{"formula": "ZnInGaO4", "sg": "R3m", "case": "Ca on In's site, ordered model, charge -1", "xc": "r²SCAN", "d(Ca–O) for the 3 closest O atoms [Å]": 2.32, "Ca–O stretching force constant for the 3 nearest O neighbors [eV/Å²]": 3.1, "calcium–oxygen separation for the 4th to 6th closest neighbouring oxygen atoms [Å]": 2.33, "radial spring constant between calcium and the 4th to 6th closest oxygen atoms [eV/Å²]": 2.8}
{"formula": "rutile tin(IV) oxide", "sg": "#136", "case": "Ca at the Sn position, charge state -2", "xc": "PBEsol", "d(Ca–O) for the 2 closest O atoms [Å]": 2.19, "Ca–O stretching force constant for the 2 nearest O neighbors [eV/Å²]": 5.5, "d(Ca–O) for the 3rd–6th nearest O atoms [Å]": 2.24, "Ca–O bond-stretching force constant k (3rd–6th closest O atoms) [eV/Å²]": 4.5}
{"formula": "bixbyite In2O3", "sg": "Ia-3", "case": "Ca on In's site, C2-symmetric In site, charge -1", "xc": "HSE06", "d(Ca–O) for the 2 closest O atoms [Å]": 2.24, "Ca–O stretching force constant for the 2 nearest O neighbors [eV/Å²]": 4.3, "d(Ca–O) for the 3rd–4th nearest O atoms [Å]": 2.33, "Ca–O bond-stretching force constant k (3rd–4th closest O atoms) [eV/Å²]": 2.7, "calcium–oxygen separation for the 5th to 6th closest neighbouring oxygen atoms [Å]": 2.35, "radial spring constant between calcium and the 5th to 6th closest oxygen atoms [eV/Å²]": 2.2}
{"formula": "β-gallium sesquioxide", "sg": "#12", "case": "Ca at the Ga position, octahedrally coordinated Ga site, q = -1", "xc": "HSE06", "nearest-neighbor Ca–O distance [Å]": 2.16, "Ca–O stretching force constant for the nearest O atom [eV/Å²]": 7.0, "distance from Ca to each of its 2nd to 3rd closest O neighbors [Å]": 2.19, "Ca–O stretching force constant for the 2nd to 3rd nearest O atoms [eV/Å²]": 6.1, "distance between Ca and its 4th closest O neighbour [Å]": 2.27, "k_stretch(Ca–O) for the 4th nearest O [eV/Å²]": 4.0}